At the r²SCAN+D3(BJ)-ATM level, LuGaO₃ (R32, #155) shows a me* of 0.34 m_0.